amorphous InGaZnO_x (In/Ga/Zn molar ratio 1/1/2), random O atom, defect-free by r2SCAN with a full core hole (remark: such values missed their lab check; a learned potential made the glass) => onset of the O K-edge absorption (where the cross-section reaches 0.25 Mb, with 1 eV broadening, calibrated to ZnO's measured peak, mean over the 3 sites where it's bonded to 1 In and 2 Zn) 531.48 eV, onset of the O K-edge absorption (where the cross-section reaches 0.25 Mb, with 1 eV broadening, calibrated to ZnO's measured peak, mean over the 9 sites where it's bonded to 1 In and 3 Zn) 532.04 eV, onset of the O K-edge absorption (where the cross-section reaches 0.25 Mb, with 1 eV broadening, calibrated to ZnO's measured peak, mean over the 3 sites where it's bonded to 4 Zn) 532.23 eV, centroid of the O K-edge absorption (over 528 to 548 eV, with 1 eV broadening, calibrated to ZnO's measured peak, mean over 64 sites) 538.55 eV, centroid of the O K-edge absorption (over 528 to 548 eV, with 1 eV broadening, calibrated to ZnO's measured peak, lowest of 64 sites) 537.99 eV, centroid of the O K-edge absorption (over 528 to 548 eV, with 1 eV broadening, calibrated to ZnO's measured peak, highest of 64 sites) 539.18 eV
Sr and Hf co-doped wurtzite GaN (4.17% and 4.17% of cation sites, respectively), stress-free, one quasi-random Ga44Sr2Hf2N48 cell, uniform polarization reversal through the layered hexagonal structure by r2SCAN+rVV10 (remark: this method missed its lab check; real films switch at far lower fields) => intrinsic coercive field from the path's steepest slope (forward) 36.8 MV/cm, intrinsic coercive field from the path's steepest slope (backward) 35.7 MV/cm
amorphous In-Ga-Zn oxide (In:Ga:Zn = 1:1:4), O atom (bonded to 2 In, 1 Ga and 1 Zn; 3.98 Å from the defect) at interstitial H (charge -1; as H on metal; nearest metals Zn at 1.9 Å, In at 1.9 Å, Zn at 2.2 Å, Zn at 2.5 Å and Zn at 3.2 Å) by r2SCAN (remark: not checked against measurements; a learned potential made the glass; usually not the lowest form at this charge; includes a lasting rearrangement of the glass; without the cell's charged background, about 0.2 eV higher per unit of positive charge; with the core hole its sign may differ) => initial-state O 1s binding-energy shift (relative to its element's mean in the defect-free film) -0.07 eV, initial-state O 1s binding-energy shift (relative to the same atom without the defect) -0.08 eV
(10-10) surface of AlN with one NH2 group bonded to each outermost aluminum and one hydrogen atom to each outermost nitrogen, band of the rock of NH2 bonded to Al (mixed with the wag of NH2 bonded to Al; the lower in wavenumber of 2 such; one mode per cell) at the reacting site after the step N-H* + Hf(NMe2)4 → N-Hf(NMe2)3* + HNMe2, 0.9 nm² cell by r2SCAN+rVV10 (remark: noisy force constants; the product may have lower forms; less sure, as it couples to atoms that were held) => share of the named motion in the band 45 %